r2SCAN+rVV10 predicts that a top Zn atom (originally bonded to 4 F and 1 O) carrying 2 NMe2 (the surface has 2 F fewer) on fluorinated wurtzite ZnO (10-10) surface with an F coverage of 11.9 nm⁻² (1.34 nm^2 surface supercell) (remark: the surface is metastable, as it has a lower form) has a q_Bader(Zn) of 1.24 e, a total Bader charge of the ligands of -0.92 e, a displacement of the Zn atom away from the surface of 0.35 angstrom, a minimum Zn-surface bond length of 2.07 angstrom and a CN of Zn to the surface (remaining bonds, excluding ligands) of 2.